Calculated properties

crystal, symmetry, system, theory, remark, highest phonon wavenumber at q = 0 (without LO–TO splitting) [cm-1]
monoclinic Ba2 In1 Sn3, Cm, -, PET-OMat-S (machine-learned potential), without LO-TO splitting, 132
Ru2NiAl3, P-3m1, +4.5% biaxial strain in the (0001) plane, HSE06, without LO-TO splitting, 381
cubic Al1 La3 S1, Pm-3m, -, HSE06, without LO-TO splitting, 367
orthorhombic S2 Se2 Ti1 Zn2, Fmm2, -, PBEsol, without LO-TO splitting, 414
orthorhombic Ba1 Ge6 Pt2 Sr1, Amm2, -, PET-MAD-S 1.6 (machine-learned potential), without LO-TO splitting, 216
monoclinic Nb1 O6 Sn1 Ta1, Cm, under biaxial strain of -0.5% in the (001) plane, r²SCAN, without LO-TO splitting, 854
rock-salt ScS, Fm-3m, -1.5% uniaxial strain along [001], SOGGA, without LO-TO splitting, 367
trigonal O1 Ti6, P-31m, -, PET-OMat-S (machine-learned potential), without LO-TO splitting, 488
monoclinic As6 Ga4 In3 Sb1, Cm, -, PET-OMat-S (machine-learned potential), without LO-TO splitting, 238
rhombohedral As2 Ge1 Te4, R-3m, -3.6% [1-100] uniaxial strain, rVV10, without LO-TO splitting, 184
tetragonal perovskite barium metaplumbate, -, "biaxially strained by +2% in the (100) plane, cell otherwise fixed", MACE-MPA-0 (machine-learned potential), without LO-TO splitting, 570
hexagonal InFeO3, -, -, HSE06, not the ground state; without LO-TO splitting, 661
CuBS2, I-42d, +1% biaxial strain in the (110) plane, r²SCAN, without LO-TO splitting, 648
monoclinic Hf1 Mg2 O4, C2/m, under biaxial strain of -0.75% in the (100) plane, PBEsol, without LO-TO splitting, 723
tetragonal calcium metatantalate, P4/mmm, -, PBEsol, without LO-TO splitting, 916
NbMo3, Immm, -, LDA, without LO-TO splitting, 275
rhombohedral Cd1 Hg1 S2, R3m, -, PET-MAD-S 1.6 (machine-learned potential), without LO-TO splitting, 292
ScSn2, Cmcm, -, HSE06, without LO-TO splitting, 225
cubic Ga1 Pb1 Sc3, Pm-3m, -, PET-OMAD-S (machine-learned potential), without LO-TO splitting, 351
orthorhombic Ca3 S1 Se2, Immm, -, PET-OMAD-S (machine-learned potential), without LO-TO splitting, 227
hexagonal Al1 Cs1 Si1, P-6m2, -, GAM, without LO-TO splitting, 424
tetragonal K3 Na1 O2, P-4m2, -, PBEsol, without LO-TO splitting, 311
rhombohedral niobium monoxide, R-3m, -, HSE06, without LO-TO splitting, 433
Pb3Sn2S2Se3, R3m, -, r²SCAN, without LO-TO splitting, 222